## Ba2Co3Rh3Pb4 (P6/mmm), 2 + 2 superlattice
r2SCAN results
calculated VBM–CBM gap: 0.00 eV